First-principles data

Calculations on Pt₂GeO₆ [No. 12] with PBEsol (remark: doubtful: it includes the strain energy of another functional's geometry) yield a formation energy per atom of -0.87 eV/atom. With PBEsol, we obtain for CdPbSSe [P-6m2] a formation energy per atom of -0.49 eV/atom. With optB88-vdW, we obtain for ScTiAg₄Al₂ [No. 123] a formation energy per atom of -0.23 eV/atom. Calculations on Sn₂CdO₂Cl₂ [No. 12] with r2SCAN+rVV10 yield a formation energy per atom of -1.39 eV/atom. Calculations on Y₂AuAg₃ [No. 99] with AM05 (remark: doubtful: it includes the strain energy of another functional's geometry) yield a formation energy per atom of -0.46 eV/atom. With MACE-MPA-0 (machine-learned potential), we obtain for CsBaSrO6I [R3] a formation energy per atom of -1.80 eV/atom. Calculations on TaOBr2I [C2/m] with HSE06+D3(BJ) yield a formation energy per atom of -1.61 eV/atom. Calculations on BaSrMg₄Cu₄ [No. 65] with AM05 (remark: doubtful: it includes the strain energy of another functional's geometry) yield a formation energy per atom of 0.01 eV/atom. With MS-B86bl, we obtain for K₃WS₄ [No. 217] a formation energy per atom of -0.91 eV/atom. With PBEsol, we obtain for Mn₂FeCoAl₈ [No. 139] a formation energy per atom of -0.32 eV/atom. With r2SCAN, we obtain for Mo₄ZnGaC₂ [No. 187] a formation energy per atom of -0.10 eV/atom. Calculations on Be₂CuScTe₄ [No. 121] with HSE06 (remark: doubtful: it includes the strain energy of another functional's geometry) yield a formation energy per atom of -0.61 eV/atom. With HSE06, we obtain for Ba₄MgSe₅ [No. 166] a formation energy per atom of -2.04 eV/atom. With SevenNet-0 (machine-learned potential), we obtain for Zr₂PtAl₃ [No. 156] a formation energy per atom of -0.40 eV/atom. With r2SCAN, we obtain for SrCaIr₂Fe₂Ge₄ [No. 21] a formation energy per atom of -0.47 eV/atom. Calculations on MgRuPtAl [No. 216] with RPA@r2SCAN yield a formation energy per atom of -0.71 eV/atom. Calculations on V₂CuAl [No. 123] with PBEsol yield a formation energy per atom of -0.14 eV/atom. Calculations on Mn₂Co₃In [No. 65] with r2SCAN yield a formation energy per atom of -0.02 eV/atom. With PET-OMat-S (machine-learned potential), we obtain for ZrTi₂Co₆Sn₃ [No. 71] a formation energy per atom of -0.38 eV/atom. With PBEsol, we obtain for MgRhCu2 [P4/mmm] a formation energy per atom of -0.16 eV/atom. Calculations on Be₂Ge₂PBi₂As [No. 1] with r2SCAN yield a formation energy per atom of 0.00 eV/atom. With HSE06, we obtain for Ga₂AlPBi₂ [No. 119] (remark: doubtful: it includes the strain energy of another functional's geometry) a formation energy per atom of -0.09 eV/atom. With HSE06, we obtain for LuScGe₂ [No. 38] (remark: doubtful: it includes the strain energy of another functional's geometry) a formation energy per atom of -0.88 eV/atom. With r2SCAN+rVV10, we obtain for Ga₄AlAs₅ [No. 160] (remark: doubtful: it includes the strain energy of another functional's geometry) a formation energy per atom of -0.47 eV/atom.